According to RPBE//r2SCAN+rVV10, the etch step (*N)SnF3 + HF(g) + H2O(g) → *NH + H2O(g) + SnF4(g) (HF breaking the last Sn-N back bond, with H2O as the proton's relay; once the site has reacted with 2 HF; Sn in place of the reacting Si atom; the site also has a dative bond to *NH; the site also has a dative bond to *NH2) on β-phase Si3N4 (0001) surface functionalized with NH2 at 6.0 groups/nm² and NH at 6.0 groups/nm² (cell area 1.50 nm²) (remark: not checked against measurements; a proton is already shared or passed in the adsorbed state) has an energy of co-adsorption of both molecules prior to reaction (exothermic negative) of -0.69 eV.
According to r2SCAN+rVV10, the etch step (*O)Si(OH)3 + H2O(g) + H2O(g) → *OH + H2O(g) + Si(OH)4(g) (H2O breaking the last Si-O back bond, with a second H2O as the proton's relay; once the site has reacted with 1 H2O) on amorphous SiO2 with 4.1 OH per nm² (at a site where one Si atom starts bonded to O at 1.61, O at 1.62, O at 1.63, O at 1.64 Å, 1.45 nm² cell) (remark: not checked against measurements; one patch of a glass that a learned potential made; one site of one small amorphous model; the surface is metastable, as it has a lower form) has an E_ads of both molecules together before reaction (negative if bound) of -1.38 eV, a net reaction energy including product desorption, relative to the separated reactants of 0.82 eV, an overall reaction energy at the most favorable site found, separated reactants to separated products of 0.75 eV, a reaction energy from the separated reactants to the adsorbed products, before desorption of -1.04 eV and a combined desorption energy of the two gas-phase products of 1.86 eV.
At the r2SCAN+rVV10 level, the etch step (*Ge)GeH2Cl + HF(g) + H2O(g) → *GeH + GeH2ClF(g) + H2O(g) (HF breaking the last Ge-Ge back bond, with H2O as the proton's relay) on Ge(111), with one H on each top Ge atom (1.25 nm² cell) (remark: not checked against measurements) shows an energy of co-adsorption of both molecules prior to reaction (exothermic negative) of -0.83 eV, an energy of the separated products relative to the separated reactants of 0.09 eV, a reaction energy from separated reactants to adsorbed products of -0.44 eV and an E_des (both gaseous products together) of 0.53 eV.
According to r2SCAN+rVV10, the etch step *Al + *OH + HCl(g) + H2O(g) → *Al-Cl + H2O(g) + H2O(g) (HCl turning OH into H2O, with H2O as the proton's relay) on hydroxylated α-Al2O3(0001) (5.1 nm⁻² terminal OH, 5.1 nm⁻² bridging OH) (cell area 1.37 nm²) (remark: not checked against measurements) has an energy of co-adsorption of both molecules prior to reaction (exothermic negative) of -1.40 eV, an energy of the separated products relative to the separated reactants of -0.23 eV, a ΔE_rxn (separated reactants → separated products, best site found) of -0.33 eV, a reaction energy from separated reactants to adsorbed products of -2.06 eV and an E_des (both gaseous products together) of 1.83 eV.